{"compound": "(0001) face of beta-Si₃N₄ bearing 6.0 NH₂ and 6.0 NH species per square nanometre", "system": "C atom (in a molecule with no bond to the surface; bonded to 3 H and N; one of 10 alike) of intact adsorbed Ta(NMe2)5, coverage = 0.67/nm2", "method": "r2SCAN ΔSCF on r2SCAN+rVV10 geometries", "remark": "its lab check passed, but had no case like this", "C 1s core ionization energy (relative to the vacuum level of the surface with no adsorbate, calibrated using one experimental peak) [eV]": 289.95}
{"compound": "clean Ir(111)", "system": "C atom (in C11H10Co2O5; bonded to H, C and 2 Co) of the adsorbed product of the step CCTBA → CO* + C11H10Co2O5* (CCTBA dissociates at its Co-C bond), coverage = 0.98/nm2", "method": "RPBE ΔSCF on r2SCAN+rVV10 geometries", "remark": "its lab check passed, but had no case like this; the product may have lower forms; a charge-transfer final state, so the main line may lie higher", "C 1s binding energy (referenced to the Fermi level, calibrated to one measured line) [eV]": 283.41}
{"compound": "clean Ru(0001)", "system": "C atom (in C7H9Ru; bonded to H, 2 C and Ru; one of 4 alike) of the adsorbed product of the step Ru(EtCp)2 → Ru(EtCp)* + EtCp*, coverage = 0.99/nm2", "method": "PBEsol ΔSCF on r2SCAN+rVV10 geometries", "remark": "its lab check passed, but had no case like this; the product may have lower forms", "C 1s binding energy (referenced to the Fermi level, calibrated to one measured line) [eV]": 284.45}
{"compound": "OH-terminated amorphous Al₂O₃ (7.2 OH nm⁻²)", "system": "C atom (in C16H41N4Ta; bonded to N and 3 C) of reacted Ta(NtBu)(NEt2)3 (turned into C16H41N4Ta (with H2 from the slab, on O)), coverage = 0.45/nm2", "method": "r2SCAN ΔSCF on r2SCAN+rVV10 geometries", "remark": "its lab check passed, but had no case like this; one small patch, and a learned potential made the glass; the surface is metastable, as it has a lower form; other products may be lower", "C 1s core ionization energy (relative to the vacuum level of the surface with no adsorbate, calibrated using one experimental peak) [eV]": 290.77}
{"compound": "OH-terminated m-ZrO₂(-111) (4.5 bridging OH nm⁻²)", "system": "C atom (bonded to 3 H and N; one of 4 alike) of intact adsorbed Hf(NEtMe)4, coverage = 0.75/nm2", "method": "HSE06 ΔSCF on r2SCAN+rVV10 geometries", "remark": "its lab check passed, but had no case like this; at best metastable, as a reacted form is lower; a bond of the surface opens", "C 1s core ionization energy (relative to the vacuum level of the surface with no adsorbate, calibrated using one experimental peak) [eV]": 289.60}
{"compound": "bare Al(111)", "system": "C atom (bonded to 3 H and N; one of 6 alike) of intact adsorbed HfCp(NMe2)3, coverage 0.91 per nm²", "method": "r2SCAN ΔSCF on r2SCAN+rVV10 geometries", "remark": "its lab check passed, but had no case like this; the hole is probably overscreened in this small cell; a charge-transfer final state, so the main line may lie higher", "C 1s binding energy (referenced to the Fermi level, calibrated to one measured line) [eV]": 287.19}
{"compound": "clean Mo(110)", "system": "C atom (bonded to H and 2 C, and to Mo of the surface; C-C 1.47 Å, C-surface Mo 2.25 Å; one of 2 alike) of intact adsorbed (benzene)(1,3-cyclohexadiene)ruthenium, coverage = 0.89/nm2", "method": "r2SCAN ΔSCF on r2SCAN+rVV10 geometries", "remark": "its lab check passed, but had no case like this; partly dissociated, with a bond stretched by over 18%", "C 1s binding energy (referenced to the Fermi level, calibrated to one measured line) [eV]": 283.77}
{"compound": "bare monoclinic HfO2(001)", "system": "C atom (bonded to 3 F and C; C-F 1.31 to 1.43 Å, C-C 1.54 Å) of intact adsorbed hexafluoroacetylacetone (enol), coverage 0.95 per nm²", "method": "HSE06 ΔSCF on r2SCAN+rVV10 geometries", "remark": "its lab check passed, but had no case like this; the surface is metastable, as it has a lower form; at best metastable, as a reacted form is lower; a bond of the surface opens; less sure, as electrons probably drifted into a level that the hole pulls down", "C 1s core ionization energy (relative to the vacuum level of the surface with no adsorbate, calibrated using one experimental peak) [eV]": 298.49}
{"compound": "pristine Cu₂O (111) facet", "system": "C atom (bonded to 3 H and N; one of 4 alike) of intact adsorbed SiMe2(NMe2)2, coverage = 0.81/nm2", "method": "PBEsol ΔSCF on r2SCAN+rVV10 geometries", "remark": "its lab check passed, but had no case like this; another termination may be more stable; the surface is metastable, as it has a lower form", "C 1s core ionization energy (relative to the vacuum level of the surface with no adsorbate, calibrated using one experimental peak) [eV]": 290.78}
{"compound": "clean wz-ZnO(10-10) surface", "system": "C atom (in C4H10N; bonded to 2 H, N and C; one of 2 alike) of the adsorbed product of the step SiH2(NEt2)2 → SiH2(NEt2)* + NEt2*, coverage = 0.75/nm2", "method": "PBEsol ΔSCF on r2SCAN+rVV10 geometries", "remark": "its lab check passed, but had no case like this; the product may have lower forms", "C 1s core ionization energy (relative to the vacuum level of the surface with no adsorbate, calibrated using one experimental peak) [eV]": 290.21}
{"compound": "clean CoSi₂(111) with the surface stacking sequence Si/Co/Si", "system": "C atom (bonded to H and 2 C; one of 3 alike) of intact adsorbed NiCp2, coverage = 0.91/nm2", "method": "r2SCAN ΔSCF on r2SCAN+rVV10 geometries", "remark": "its lab check passed, but had no case like this; partly dissociated, with a bond stretched by over 18%", "C 1s binding energy (referenced to the Fermi level, calibrated to one measured line) [eV]": 283.76}
{"compound": "bare Ge(100) in the p(2×2) buckled-dimer reconstruction", "system": "C atom (bonded to 2 H and 2 C; one of 2 alike) of intact adsorbed BuSH, coverage = 0.78/nm2", "method": "PBEsol ΔSCF on r2SCAN+rVV10 geometries", "remark": "its lab check passed, but had no case like this", "C 1s core ionization energy (relative to the vacuum level of the surface with no adsorbate, calibrated using one experimental peak) [eV]": 289.96}